{"compound": "ZrPtGe2 (zirconium platinum germanide)", "space_group": "P4/nmm, No. 129", "method": "SCAN", "D(E) averaged from about 0.2 eV below to about 0.2 eV above EF [states/eV per atom]": 0.436}
{"compound": "Co3PtAl2 intermetallic", "space_group": "Cm, No. 8", "method": "PET-OMat-S (machine-learned potential)", "heat of formation [eV atom⁻¹]": -0.34}
{"compound": "1T-tantalum disulphide", "system": "-1% [11-20] uniaxial strain", "method": "rev-vdW-DF2", "calculated energy gap [eV]": 0.00}
{"compound": "MgZrHg", "space_group": "P4/nmm", "method": "BEEF-vdW", "remark": "without LO-TO splitting", "maximum zone-center phonon frequency (no LO-TO splitting) [1/cm]": 215}